Simulation summary

PBEsol+SOC predicts that a (001) film of Ag2Cu3Al (about 13 Å thick (on the ordered crystal's own axes)) has a vacuum work function of 4.82 eV.
PBEsol predicts that the (010) surface plane of HfAu<sub>5</sub> in Cmmm (film thickness 12.0 Å) has a calculated band gap of 0.00 eV.
r2SCAN+SOC gives Al-site Sn in YGaAl<sub>2</sub> in P4/mmm (site fraction 1/16) a density of states N(E) averaged over approximately E<sub>F</sub> ± 0.4 eV of 0.329 states/eV per atom.
r²SCAN predicts that the neutral In vacancy (14-fold site) in CaPd<sub>6</sub>In<sub>6</sub> in C2/m (26-atom simulation cell, with respect to the elemental phases) has a formation enthalpy of 1.75 eV.
r²SCAN predicts that Ag-site Zn in Co<sub>2</sub>AgAl in P-6m2 (site fraction 1/9) has a density of states N(E) averaged over approximately E<sub>F</sub> ± 0.4 eV of 0.555 states/eV per atom.
HSE06+D3(BJ) predicts that neutral Se on the W site in WSSe in Pnnm (24-atom simulation cell, with respect to the elemental phases) (remark: doubtful: it includes the strain energy of another functional's geometry) has a formation enthalpy of 5.89 eV.
MACE-MPA-0 (machine-learned potential) gives Au3Cu2In in Cmmm a lowest zone-center optical phonon frequency (negative if imaginary) of 25.20 cm-1.
HSE12 gives the (10-10) surface plane of NbTi<sub>2</sub>C<sub>3</sub> in P-3m1 (film thickness 5.3 Å) a density of states N(E) averaged over approximately E<sub>F</sub> ± 0.2 eV of 0.157 states/eV per atom.